Computed values

When La2YNi2 in P4/mbm, #127 is calculated with DFT-r2SCAN, the interband part of Im ε(ω) at a photon energy of 3 eV is 13 and the interband part of Im ε(ω) at a photon energy of 5 eV is 4.4.

When CaZnIn2 in Cmcm is calculated with DFT-r2SCAN, the interband part of Im ε(ω) at a photon energy of 0.5 eV is 29, the interband part of Im ε(ω) at a photon energy of 0.75 eV is 35, the interband part of Im ε(ω) at a photon energy of 1 eV is 39, the interband part of Im ε(ω) at a photon energy of 1.25 eV is 32, the interband part of Im ε(ω) at a photon energy of 1.5 eV is 32 and the interband part of Im ε(ω) at a photon energy of 2 eV is 33.

We ran DFT-r2SCAN on Zr2Rh3Zn2 in C2/m, #12 and found that its interband part of Im ε(ω) at a photon energy of 3 eV is 15 and its interband part of Im ε(ω) at a photon energy of 5 eV is 12.

When Ca2Au4ZnAl3 in P-4m2, #115 is calculated with DFT-r2SCAN, the interband part of Im ε(ω) at a photon energy of 0.5 eV is 82, the interband part of Im ε(ω) at a photon energy of 0.75 eV is 63, the interband part of Im ε(ω) at a photon energy of 1 eV is 34, the interband part of Im ε(ω) at a photon energy of 1.25 eV is 27, the interband part of Im ε(ω) at a photon energy of 1.5 eV is 23 and the interband part of Im ε(ω) at a photon energy of 2 eV is 12.

We ran DFT-r2SCAN on SrMoNiP2 in I-4m2, #119 and found that its interband part of Im ε(ω) at a photon energy of 0.5 eV is 15, its interband part of Im ε(ω) at a photon energy of 0.75 eV is 19, its interband part of Im ε(ω) at a photon energy of 1 eV is 18, its interband part of Im ε(ω) at a photon energy of 1.25 eV is 19, its interband part of Im ε(ω) at a photon energy of 1.5 eV is 15 and its interband part of Im ε(ω) at a photon energy of 2 eV is 14.

When Hf6Sn2P in P-62m, #189 is calculated with DFT-r2SCAN, the interband part of Im ε(ω) at a photon energy of 0.5 eV is 46, the interband part of Im ε(ω) at a photon energy of 0.75 eV is 36, the interband part of Im ε(ω) at a photon energy of 1 eV is 35, the interband part of Im ε(ω) at a photon energy of 1.25 eV is 32, the interband part of Im ε(ω) at a photon energy of 1.5 eV is 30 and the interband part of Im ε(ω) at a photon energy of 2 eV is 23.

When CoIrGaAl in P4mm, #99 is calculated with DFT-r2SCAN, the interband part of Im ε(ω) at a photon energy of 0.5 eV is 34, the interband part of Im ε(ω) at a photon energy of 0.75 eV is 27, the interband part of Im ε(ω) at a photon energy of 1 eV is 17, the interband part of Im ε(ω) at a photon energy of 1.25 eV is 18, the interband part of Im ε(ω) at a photon energy of 1.5 eV is 19 and the interband part of Im ε(ω) at a photon energy of 2 eV is 14.

We ran DFT-r2SCAN on La2HgC2 in C2/c, #15 and found that its interband part of Im ε(ω) at a photon energy of 3 eV is 3.9 and its interband part of Im ε(ω) at a photon energy of 5 eV is 6.1.

When La8Bi4AsTe3 in R-3m, #166 is calculated with r²SCAN+rVV10, the interband part of Im ε(ω) at a photon energy of 3 eV is 10 and the interband part of Im ε(ω) at a photon energy of 5 eV is 10.

We ran DFT-r2SCAN on LaPdGa6 in P4/mmm, #123 and found that its interband part of Im ε(ω) at a photon energy of 3 eV is 20 and its interband part of Im ε(ω) at a photon energy of 5 eV is 6.8.

When UNpMnFe in F-43m, #216 is calculated with DFT-r2SCAN, the interband part of Im ε(ω) at a photon energy of 3 eV is 23 and the interband part of Im ε(ω) at a photon energy of 5 eV is 15.

We ran DFT-r2SCAN on RhCuZnGa in F-43m, #216 and found that its interband part of Im ε(ω) at a photon energy of 3 eV is 5.9 and its interband part of Im ε(ω) at a photon energy of 5 eV is 10.

We ran DFT-r2SCAN on Y5ScIr6 in Cmmm and found that its interband part of Im ε(ω) at a photon energy of 0.5 eV is 92, its interband part of Im ε(ω) at a photon energy of 0.75 eV is 71, its interband part of Im ε(ω) at a photon energy of 1 eV is 41, its interband part of Im ε(ω) at a photon energy of 1.25 eV is 26, its interband part of Im ε(ω) at a photon energy of 1.5 eV is 18 and its interband part of Im ε(ω) at a photon energy of 2 eV is 9.4.

We ran DFT-r2SCAN on ZrNiSi2 in Cmcm, #63 and found that its interband part of Im ε(ω) at a photon energy of 0.5 eV is 58, its interband part of Im ε(ω) at a photon energy of 0.75 eV is 41, its interband part of Im ε(ω) at a photon energy of 1 eV is 40, its interband part of Im ε(ω) at a photon energy of 1.25 eV is 36, its interband part of Im ε(ω) at a photon energy of 1.5 eV is 30 and its interband part of Im ε(ω) at a photon energy of 2 eV is 22.

We ran DFT-r2SCAN on Ba2AuGeSi2 in Fmmm, #69 and found that its interband part of Im ε(ω) at a photon energy of 3 eV is 12 and its interband part of Im ε(ω) at a photon energy of 5 eV is 7.5.

When CrRh3S4 in P-43m, #215 is calculated with DFT-r2SCAN, the interband part of Im ε(ω) at a photon energy of 0.5 eV is 34, the interband part of Im ε(ω) at a photon energy of 0.75 eV is 26, the interband part of Im ε(ω) at a photon energy of 1 eV is 18, the interband part of Im ε(ω) at a photon energy of 1.25 eV is 9.8, the interband part of Im ε(ω) at a photon energy of 1.5 eV is 17 and the interband part of Im ε(ω) at a photon energy of 2 eV is 22.